DFT results

Calculations on α-Ga2O3:Nb (R-3c) with Nb_Ga on 6.25% of Ga sites, 2.6×10²¹ cm⁻³ (periodically repeated neutral dopants, lattice constants fixed at the undoped r2SCAN values, no SOC) with HSE06 on r2SCAN geometries (remark: not checked against measurements) yield a mean energy of the lowest minority-spin Nb d level in the conduction band (above the valence band edge) of 7.09 eV, a bottom of the lowest minority-spin Nb d level in the conduction band (above the valence band edge) of 7.01 eV, a top of the lowest minority-spin Nb d level in the conduction band (above the valence band edge) of 7.16 eV, a filling of the lowest minority-spin Nb d level in the conduction band of 0.0 % and a share on Nb of the lowest minority-spin Nb d level in the conduction band of 77 %.